Computed values

O vacancy decorated with NH near the interface of amorphous SiO$_2$ on amorphous InGaZnO$_4$, 0.3 Å into the amorphous SiO2 from interface 1
functional: r²SCAN
remark: one site in one model; a metastable level in HSE06; the passivant doesn't stay bonded at the defect; the same calculation in HSE06 missed its lab check
E$_t$ − E$_v$ (+1/0), a-InGaZnO$_4$: 0.90 eV